{"compound": "wurtzite gallium mononitride", "space_group": "No. 186", "system": "interstitial Al, charge +3", "method": "DFT-r2SCAN", "d_Al–N (3 nearest N) [angstrom]": 1.89, "Al–N stretching force constant for the 3 nearest N neighbors [eV/Å²]": 8.9, "d_Al–Ga (3 nearest Ga) [angstrom]": 2.43, "Al–Ga stretching force constant for the 3 nearest Ga neighbors [eV/Å²]": 8.3, "aluminum–nitrogen separation for the 4th to 6th closest neighbouring nitrogen atoms [angstrom]": 2.49, "k_stretch(Al–N) for the 4th–6th nearest N [eV/Å²]": -2.5}